amorphous Si95Al5 oxynitride with 44% N was studied in r2SCAN+rVV10 (remark: a learned potential made the glass), where its harmonic specific heat at 100 K equals 0.207 kJ/(kg K), its harmonic specific heat at 150 K equals 0.359 kJ/(kg K), its harmonic specific heat at 200 K equals 0.495 kJ/(kg K), its harmonic specific heat at 250 K equals 0.613 kJ/(kg K), its harmonic specific heat at 300 K equals 0.712 kJ/(kg K) and its harmonic specific heat at 400 K equals 0.863 kJ/(kg K). amorphous S0.38Ge0.32Te0.3 was studied in r2SCAN+rVV10 (remark: a learned potential made the glass), where its harmonic specific heat at 100 K equals 0.211 kJ/(kg K), its harmonic specific heat at 150 K equals 0.259 kJ/(kg K), its harmonic specific heat at 200 K equals 0.286 kJ/(kg K), its harmonic specific heat at 250 K equals 0.302 kJ/(kg K), its harmonic specific heat at 300 K equals 0.312 kJ/(kg K) and its harmonic specific heat at 400 K equals 0.323 kJ/(kg K). Within r2SCAN+rVV10, amorphous In0.65Ge0.22Hf0.13Ox (remark: a learned potential made the glass) is found to have a harmonic specific heat at 500 K of 0.426 kJ/(kg K) and a harmonic specific heat at 600 K of 0.439 kJ/(kg K). Within r2SCAN+rVV10, amorphous Si77C15H8 (at.%, density 2.190 g/cm³) (remark: a learned potential made the glass) is found to have a harmonic specific heat at 500 K of 0.917 kJ/(kg K) and a harmonic specific heat at 600 K of 0.951 kJ/(kg K). Within r2SCAN+rVV10, amorphous Al0.44Nb0.29Hf0.27Ox (remark: a learned potential made the glass) is found to have a harmonic specific heat at 100 K of 0.159 kJ/(kg K), a harmonic specific heat at 150 K of 0.252 kJ/(kg K), a harmonic specific heat at 200 K of 0.329 kJ/(kg K), a harmonic specific heat at 250 K of 0.390 kJ/(kg K), a harmonic specific heat at 300 K of 0.437 kJ/(kg K) and a harmonic specific heat at 400 K of 0.499 kJ/(kg K). Within r2SCAN meta-GGA, amorphous Fe60Co20B14Zr6 (remark: a learned potential made the glass) is found to have a harmonic specific heat at 500 K of 0.455 kJ/(kg K) and a harmonic specific heat at 600 K of 0.462 kJ/(kg K). amorphous Te0.68Se0.16Ge0.11Si0.05 was studied in r2SCAN+rVV10 (remark: a learned potential made the glass), where its harmonic specific heat at 100 K equals 0.178 kJ/(kg K), its harmonic specific heat at 150 K equals 0.200 kJ/(kg K), its harmonic specific heat at 200 K equals 0.211 kJ/(kg K), its harmonic specific heat at 250 K equals 0.217 kJ/(kg K), its harmonic specific heat at 300 K equals 0.220 kJ/(kg K) and its harmonic specific heat at 400 K equals 0.224 kJ/(kg K). amorphous silicon lanthanum oxynitride (Si0.89La0.11O1.391N0.37) was studied in r2SCAN+rVV10 (remark: a learned potential made the glass), where its harmonic specific heat at 500 K equals 0.806 kJ/(kg K) and its harmonic specific heat at 600 K equals 0.858 kJ/(kg K).